Simulation summary

indium(III) antimonide (InSb) in F-43m, no. 216, (111)[11-2] shear loading, all other σij = 0 by r2SCAN → distance between the In-Sb neighbours that the load stretches most (at 17.5% shear strain) 2.875 Å, distance between the In-Sb neighbours that the load stretches most (at 21% shear strain) 2.881 Å, distance between the In-Sb neighbours that the load stretches most (at 24.5% shear strain) 2.889 Å, distance between the In-Sb neighbours that the load stretches most (at 28% shear strain) 2.896 Å, distance between the In-Sb neighbours that the load stretches most (at 31.5% shear strain) 2.901 Å, distance between the In-Sb neighbours that the load stretches most (at 35% shear strain) 2.907 Å